Calculated properties

formula & space group & system & functional & remark & result \\
\hline
monoclinic HfO2 & P21/c & Al on Hf's site next to a vacancy of O, on the O site with 4 Hf neighbours at a mean 2.20 Å, net spin 1 μB at charge 0 and 0 μB at charge -1, in a metastable form at charge 0 & DD-r2SCAN + one-dimensional multiphonon theory with HSE06 coupling & such values missed their lab check badly, and real capture can be far faster & σn (direct multiphonon, 300 K, q = 0) 8.8e-18 cm² \\
4H-silicon carbide & P6_3mc, #186 & N-N pair (N_C–N_i), C k-site, spin moment 1 μB at q = +1, 0 μB at q = 0, not the ground-state structure at q = 0 but a metastable one & HISS + one-dimensional multiphonon theory with HSE06 coupling & it has rearranged away from the named sites; the carrier changes its orbital on the way; from an extrapolated curve; such values missed their lab check badly, and real capture can be far faster & direct MPE hole capture cross section at 300 K (initial charge 0) 3.5e-15 cm² \\
gallium(III) arsenide & - & C-vacancy pair (C_As–Vac_As), spin-polarized, total moment 1 μB at charge state +1 and 0 μB at charge state 0 & r2SCAN + one-dimensional multiphonon theory with HSE06 coupling & one charge is never the lowest (negative U); one vibration describes it poorly; one charge would lose its carrier to a band; such values missed their lab check badly, and real capture can be far faster & direct MPE hole capture cross section at 300 K (initial charge 0) 1.6e-19 cm² \\
gallium(III) nitride & - & Al-vacancy pair (Al_Ga–Vac_Ga), spin-polarized, total moment 2 μB at charge state -1 and 1 μB at charge state -2 & r2SCAN + one-dimensional multiphonon theory with HSE06 coupling & the carrier moves to other atoms on the way, and a lower barrier may exist; such values missed their lab check badly, and real capture can be far faster & σn (direct multiphonon, 300 K, q = -1) 7.2e-22 cm² \\
rutile titania & P4_2/mnm, #136 & Ti vacancy defect (Vac_Ti), net magnetization 1 μB (q = -1), 0 μB (q = -2), metastable geometry for q = -2 & DD-r2SCAN + one-dimensional multiphonon theory with HSE06 coupling & one charge is never the lowest (negative U); depends on the cell's size; the host also self-traps holes; from an extrapolated curve; near or past the s-wave limit, so it only shows fast capture; such values missed their lab check badly, and real capture can be far faster & direct MPE hole capture cross section at 300 K (initial charge -2) 1.5e-14 cm² \\
HZO & Pc, #7 & vacancy-vacancy pair (Vac_O–Vac_Zr), at an O site coordinated by 1 Hf and 2 Zr (mean distance 2.11 Å), magnetic moment 1 μB in charge state +1 and 0 μB in charge state 0, metastable configuration in charge state +1 & DD-r2SCAN + one-dimensional multiphonon theory with HSE06 coupling & the carrier changes its orbital on the way; the host also self-traps holes; from an extrapolated curve; other routes probably dominate; such values missed their lab check badly, and real capture can be far faster & direct MPE hole capture cross section at 300 K (initial charge 0) 8.1e-18 cm² \\
β-gallia & C2/m, #12 & F-vacancy pair (F_O–Vac_Ga), 4 O around the Ga site (mean 1.84 Å) and 3 Ga around the O site (mean 1.91 Å), M = 1 μ_B for charge -1, 0 μ_B for charge -2, charge -2 in its metastable form & HSE06 + one-dimensional multiphonon theory & such values missed their lab check badly, and real capture can be far faster & σn (direct multiphonon, 300 K, q = -1) 2.1e-18 cm²; σn (direct multiphonon, 150 K, q = -1) 4.3e-19 cm²; σn (direct multiphonon, 450 K, q = -1) 5.1e-18 cm²; nonradiative electron capture coefficient at 300 K, direct multiphonon emission, for a center initially in charge state -1 4.7e-11 cm³/s; activation energy of the electron capture cross-section near 300 K, charge state -1 0.06 eV \\
zinc(II) oxide & - & Os-on-Zn substitution (Os_Zn), net magnetization 2 μB (q = +2), 3 μB (q = +1), metastable geometry for q = +2 & HSE06 + one-dimensional multiphonon theory & a lower electronic state was found; the spin is unsure; such values missed their lab check badly, and real capture can be far faster & direct MPE hole capture cross section at 300 K (initial charge +1) 2.8e-22 cm²; direct MPE hole capture cross section at 150 K (initial charge +1) 3.9e-24 cm²; direct MPE hole capture cross section at 450 K (initial charge +1) 3.6e-21 cm²; nonradiative hole capture coefficient at 300 K, direct multiphonon emission, for a centre initially in charge state +1 2.5e-15 cm³/s; apparent activation energy Eσ for hole capture at charge +1, from the cross-section near 300 K 0.17 eV \\